| Compound | Space group | Case | Functional | Result |
|---|---|---|---|---|
| Nb3VO8 | Pmmm | - | r²SCAN | density of states within about 0.4 eV of the Fermi level 0.401 states/eV per atom; spin polarisation near the Fermi level 46.44 %; largest spin moment on one atom 2.011 μB |
| Cu2 Sn1 Te3 | #36 | - | GGA-PBEsol | density of states within about 0.4 eV of the Fermi level 0.332 states/eV per atom |
| ordered In<sub>2.5</sub>Ga<sub>0.5</sub>Te<sub>4</sub> | #82 | +3% uniaxial strain along [001], other dimensions held | GGA-PBEsol | density of states within about 0.4 eV of the Fermi level 0.305 states/eV per atom; energy relative to the unstrained cell 3.207 meV/atom; uniaxial stress, positive in tension 1.075 GPa |
| ScHf3C2Te2 | P-3m1 | P-3m1 order with 0% unlike pairs | rMS-RPBEl | density of states within about 0.4 eV of the Fermi level 0.277 states/eV per atom |
| ordered Zr<sub>0.5</sub>Ti<sub>1.5</sub>B | #2 | - | MN15-L | density of states within about 0.4 eV of the Fermi level 0.640 states/eV per atom |
| Al2 As3 In4 N3 | #156 | - | HSE | density of states within about 0.4 eV of the Fermi level 0.079 states/eV per atom |
| Ni1 P3 Sn2 | #8 | - | DFT-LDA | density of states within about 0.4 eV of the Fermi level 0.275 states/eV per atom |
| K1 O6 Pb1 Zr2 | #15 | - | DFT-LDA | density of states within about 0.4 eV of the Fermi level 0.226 states/eV per atom |
| ordered Zr<sub>0.375</sub>Ti<sub>0.625</sub>Si | #6 | - | WC | density of states within about 0.4 eV of the Fermi level 0.382 states/eV per atom |
| ordered TaPdGe<sub>0.5</sub>Si<sub>0.5</sub> | #26 | - | HSEsol | density of states within about 0.4 eV of the Fermi level 0.397 states/eV per atom |
| Pt3 Sn1 Te8 | #12 | - | DFT-LDA | density of states within about 0.4 eV of the Fermi level 0.382 states/eV per atom |
| Au1 Pd2 Tl1 | #225 | - | GGA-PBEsol | density of states within about 0.4 eV of the Fermi level 0.408 states/eV per atom |
| HfZrPt12In2 | I4/mmm | - | GGA-PBEsol | density of states within about 0.4 eV of the Fermi level 0.481 states/eV per atom |
| Cr1 N6 Nb1 W4 | #187 | spins alternating (10-10) planes | r²SCAN | density of states within about 0.4 eV of the Fermi level 0.358 states/eV per atom; largest spin moment on one atom 3.114 μB |
| YBa2Au3O6 | P4/mmm | - | r²SCAN | density of states within about 0.4 eV of the Fermi level 0.083 states/eV per atom |
| ordered In<sub>4.5</sub>Ga<sub>0.5</sub>Pb | #123 | - | r²SCAN | density of states within about 0.4 eV of the Fermi level 0.464 states/eV per atom |
| WCr10 | C2/m | - | HSE | density of states within about 0.4 eV of the Fermi level 0.438 states/eV per atom |
| C3 Ge6 Si5 | #8 | +2% uniaxial strain along [001], other dimensions held | GGA-PBEsol | density of states within about 0.4 eV of the Fermi level 0.107 states/eV per atom; energy relative to the unstrained cell 3.528 meV/atom; uniaxial stress, positive in tension 3.623 GPa |
| Co1 Hf1 Si1 | #62 | -1.2% biaxial strain in the (001) plane | GGA-PBEsol | density of states within about 0.4 eV of the Fermi level 0.683 states/eV per atom; energy relative to the unstrained cell 4.051 meV/atom; mean in-plane stress, positive in tension -3.743 GPa |
| Co1 Cu3 Mg2 O6 | #6 | spins parallel | GGA-PBEsol | density of states within about 0.4 eV of the Fermi level 0.558 states/eV per atom; spin polarisation near the Fermi level -33.92 %; largest spin moment on one atom 1.702 μB |
| Al2 Fe1 V1 | #66 | - | r²SCAN | density of states within about 0.4 eV of the Fermi level 0.581 states/eV per atom; spin polarisation near the Fermi level 15.22 %; largest spin moment on one atom 2.603 μB |
| Ir2 Ni1 Os1 Ta2 Zn2 | #21 | C222 order | BEEF-vdW | density of states within about 0.4 eV of the Fermi level 0.422 states/eV per atom |
| ordered Mo<sub>0.5</sub>W<sub>0.5</sub>Ir<sub>3</sub>Ge<sub>4</sub> | #146 | at 4 GPa | BEEF-vdW | density of states within about 0.4 eV of the Fermi level 0.482 states/eV per atom |
| Fe5Ni6Al | Immm | - | TM | density of states within about 0.4 eV of the Fermi level 0.677 states/eV per atom; spin polarisation near the Fermi level -37.25 %; largest spin moment on one atom 2.695 μB |